| crystal | symmetry | case | theory | result |
|---|---|---|---|---|
| BGe₂Ni₆ | #189 | - | r²SCAN | enthalpy of formation -0.28 eV per atom |
| CuHfSi | #62 | (013) surface | r²SCAN | surface energy σ 2.07 J/m2 |